Computed values

Task: estimate the r²SCAN result for Ru impurity at the Σ9 (114)[1-10] symmetric tilt grain boundary in body-centered cubic W (one impurity atom per 0.85 nm²) (remark: this method missed its lab check).
Answer: segregation energy at the most stable site, relative to a substitutional site in bulk W (negative = favorable segregation) -1.51 eV